Simulation summary

| crystal | symmetry | functional | result | experiment |
|---|---|---|---|---|
| O₁₂ScY₇ | C2/c, #15 | r2SCAN meta-GGA | density 4.91 g/cm³; energy above competing phases 14 meV/atom; cohesive energy 7.21 eV/atom | - |
| AlKSb₄ | Pnma, #62 | r²SCAN+rVV10 | density 4.66 g/cm³; cohesive energy 2.95 eV/atom | - |
| AuLa₂NaO₆ | P2₁/c, #14 | r2SCAN meta-GGA | density 7.26 g/cm³; energy above competing phases 16 meV/atom; cohesive energy 5.17 eV/atom | - |
| B₉OsRe₃Ru₂ | P3m1, #156 | r2SCAN meta-GGA | density 12.20 g/cm³; energy above competing phases 8 meV/atom; cohesive energy 7.00 eV/atom; states at Fermi level 0.25 per eV per atom | - |
| Sc2Fe3Ga4 | Fmmm | r2SCAN meta-GGA | density 6.45 g/cm³; energy above competing phases 60 meV/atom; cohesive energy 4.08 eV/atom; states at Fermi level 0.52 per eV per atom | - |
| CuO₄W | P-1, #2 | r²SCAN+U | density 6.15 g/cm³; energy above competing phases 56 meV/atom | CuO4W (distorted wolframite, P-1): density 7.79 g/cm³ (single crystal, X-ray density, X-ray diffraction) |
| Fe₃HfSb₃Ta₂ | Imm2, #44 | r2SCAN meta-GGA | density 11.13 g/cm³; energy above competing phases 46 meV/atom; cohesive energy 5.10 eV/atom; states at Fermi level 0.47 per eV per atom | - |
| Cs5SiBiAs2 | Pnma | r2SCAN meta-GGA | density 4.43 g/cm³; energy above competing phases 15 meV/atom; cohesive energy 2.33 eV/atom | - |
| B₂NiO₆Zn | R-3, #148 | r2SCAN meta-GGA | density 4.71 g/cm³; energy above competing phases 75 meV/atom; cohesive energy 5.40 eV/atom | - |
| Lu₂PdSi₃ | C222₁, #20 | r2SCAN meta-GGA | density 8.09 g/cm³; energy above competing phases 11 meV/atom; cohesive energy 5.31 eV/atom; states at Fermi level 0.30 per eV per atom | - |
| YScPd4SnGe | P4/mmm | r2SCAN meta-GGA | density 8.84 g/cm³; energy above competing phases 80 meV/atom; cohesive energy 4.79 eV/atom; states at Fermi level 0.43 per eV per atom | - |
| AlGeH₄NO₄ | Cc, #9 | r2SCAN meta-GGA | density 2.74 g/cm³; energy above competing phases 0 meV/atom; cohesive energy 4.52 eV/atom | - |
| Ag2MgGeTe4 | I-4 | r²SCAN+rVV10 | density 5.44 g/cm³; energy above competing phases 26 meV/atom; cohesive energy 3.07 eV/atom | - |
| wurtzite-derived N₂SiZn | - | r2SCAN meta-GGA | density 4.91 g/cm³; energy above competing phases -206 meV/atom; cohesive energy 4.90 eV/atom | - |
| Cs3KSn | I-43m | r2SCAN meta-GGA | density 2.20 g/cm³; energy above competing phases 27 meV/atom; cohesive energy 1.38 eV/atom; states at Fermi level 0.59 per eV per atom | - |
| CuGaO₆Ti₂ | C2/m, #12 | r2SCAN meta-GGA | density 4.26 g/cm³; energy above competing phases 135 meV/atom; cohesive energy 5.78 eV/atom | - |